{"formula": "glassy In2O3", "case": "O atom (bonded to 4 In; 2.78 Å from the defect) at interstitial H (charge -1; as H on metal; nearest metals In at 1.9 Å, In at 1.9 Å, In at 2.6 Å, In at 2.6 Å and In at 3.8 Å)", "xc": "LAK on r2SCAN geometries", "remark": "such values missed their lab check; a learned potential made the glass; usually not the lowest form at this charge", "¹⁷O C_Q [MHz]": -2.35}
{"formula": "rhombohedral perovskite lanthanum aluminate", "case": "pair made of a La-site vacancy and an O-site vacancy (V_La–V_O), in its lowest form at each charge", "xc": "HSE06 hybrid DFT", "remark": "rough, as the host's stress is far from linear; the supercell may bias an open shell's anisotropy; not checked against measurements", "Fermi level above EV at which the stable charge state changes between 0 and -1, for a hydrostatic volume change of -1.5% [eV]": 0.513, "Fermi level above EV at which the stable charge state changes between 0 and -1, with +2% biaxial strain in the (001) plane [eV]": 0.505}
{"formula": "MFM capacitor at 0 V (ferroelectric: tetragonal P4mm KNbO3 (001), both electrodes: Au (001))", "case": "17 cation planes thick, ending in KO, fcc Au strained to fit the film, abrupt single-domain model, planes counted from the interface that the polarization points away from", "xc": "r2SCAN+rVV10", "remark": "not checked against measurements", "out-of-plane polar cation–anion displacement δz in cation plane 13 [Å]": 0.08, "out-of-plane polar cation–anion displacement δz in cation plane 14 [Å]": 0.14, "out-of-plane polar cation–anion displacement δz in cation plane 15 [Å]": 0.07, "out-of-plane polar cation–anion displacement δz in cation plane 16 [Å]": 0.15, "out-of-plane polar cation–anion displacement δz in cation plane 17 [Å]": -0.08}
{"formula": "dangling bond on a Si atom back-bonded to three Si, near the interface between SiO2 and Si-strained Si0.75Ge0.25(001)", "case": "0.8 Å into the Si0.75Ge0.25 from interface 2, total charge 0, reaction: Si• + HF → Si-F + H", "xc": "RPBE + transition-state theory with a kT/h prefactor", "remark": "one path at one site in one model; the released atom ends up bonded, not free; not checked against measurements", "decadic logarithm of the forward rate constant in 1/s, corrected for zero-point energy, at 125 °C": 3.7, "decadic logarithm of the forward rate constant in 1/s, corrected for zero-point energy, at 400 °C": 7.7}